First-principles data

Formula & Case & Theory & Shortest Al-Ni distance from the solute [Å] & Shortest Al-Si distance from the solute [Å] & Bader charge of the Al solute [e] & Voronoi volume of the Al solute [Å³] \\
\hline
Al_Ni at the (101) twin boundary of MnP-type NiSi & preferred segregation site, areal solute density 1/1.01 nm⁻² & r2SCAN & 2.39 & 2.52 & 1.92 & 15.1 \\
Al on the Si site at the Σ11 (113)[1-10] symmetric tilt grain boundary in fluorite NiSi$_{2}$ & preferred segregation site, areal solute density 1/0.72 nm⁻² & r2SCAN & 2.46 & 2.49 & 2.04 & 15.6 \\